DFT results

DFT (PBEsol) gives NiCu (space group Pm-3m) a mean atomic volume of 10.9 Å³/atom.